Simulation summary

At the DFT (r2SCAN) level, Ti3Mo2N6 (R-3m) shows a density of 6.12 g/cm^3, a formation energy ΔE_cp relative to the most competing phases of 255 meV/atom, an E_coh per atom of 6.01 eV/atom and a D(E_F) of 0.49 per eV per atom.
According to r2SCAN+rVV10, YBi6SbS12 (P21/m) has a density of 6.29 g/cm^3, a formation energy ΔE_cp relative to the most competing phases of 16 meV/atom and an E_coh per atom of 3.63 eV/atom.
At the DFT (r2SCAN) level, BeAg2SiTe4 (I-4, #82) shows a density of 5.64 g/cm^3, a formation energy ΔE_cp relative to the most competing phases of -1 meV/atom and an E_coh per atom of 3.11 eV/atom.
At the r2SCAN+rVV10 level, Ni3Ce3Sb4 (I-43d, #220) shows a density of 8.52 g/cm^3, a formation energy ΔE_cp relative to the most competing phases of -52 meV/atom and an E_coh per atom of 4.84 eV/atom.
According to DFT (r2SCAN), NaGdZn6Ni8C32N32 (I-4, #82) has a density of 2.09 g/cm^3, a formation energy ΔE_cp relative to the most competing phases of 275 meV/atom and an E_coh per atom of 5.46 eV/atom.
According to DFT (r2SCAN), WNi5Cu3 (Pmm2) has a density of 10.92 g/cm^3, a formation energy ΔE_cp relative to the most competing phases of 39 meV/atom, an E_coh per atom of 4.76 eV/atom and a D(E_F) of 0.55 per eV per atom.
At the r2SCAN+rVV10 level, SnSb2Te (R3m, #160) shows a density of 6.41 g/cm^3, a formation energy ΔE_cp relative to the most competing phases of 18 meV/atom, an E_coh per atom of 3.01 eV/atom and a D(E_F) of 0.04 per eV per atom.
According to r2SCAN+rVV10, Zn3As2S2 (C222, #21) has a density of 4.54 g/cm^3 and an E_coh per atom of 3.03 eV/atom.
At the DFT-PBEsol level, Hf5U3C8 (C2/m, #12) shows a density of 13.39 g/cm^3, a formation energy ΔE_cp relative to the most competing phases of 48 meV/atom and a D(E_F) of 0.74 per eV per atom.
Experiment gives YS (cubic, Fm-3m) a density of 4.92 g/cm³. According to r2SCAN+rVV10, YS (yttrium monosulphide) (P4mm, #99) has a density of 4.55 g/cm^3, an E_coh per atom of 5.97 eV/atom and a D(E_F) of 0.437 per eV per atom.
According to DFT (r2SCAN), Al3Mo2Si (C2, #5) has a density of 5.69 g/cm^3, a formation energy ΔE_cp relative to the most competing phases of 83 meV/atom, an E_coh per atom of 4.76 eV/atom and a D(E_F) of 0.34 per eV per atom.
According to DFT (r2SCAN), Na2W2O7 (Pmma) has a density of 6.35 g/cm^3, a formation energy ΔE_cp relative to the most competing phases of 313 meV/atom, an E_coh per atom of 5.48 eV/atom and a D(E_F) of 0.34 per eV per atom.
At the DFT (r2SCAN) level, CuMg2GaSe4 (I-42m) shows a density of 4.30 g/cm^3, a formation energy ΔE_cp relative to the most competing phases of 30 meV/atom and an E_coh per atom of 3.53 eV/atom.
According to r2SCAN+rVV10, InYSe2 (R-3m, #166) has a density of 5.36 g/cm^3, a formation energy ΔE_cp relative to the most competing phases of 33 meV/atom and an E_coh per atom of 4.60 eV/atom.
According to DFT (r2SCAN), YAsS (Cmce) has a density of 5.21 g/cm^3, a formation energy ΔE_cp relative to the most competing phases of 9 meV/atom, an E_coh per atom of 5.11 eV/atom and a D(E_F) of 0.00 per eV per atom.
According to r2SCAN+rVV10, Mo12TiZr5O47Se (Cm, #8) has a density of 4.03 g/cm^3.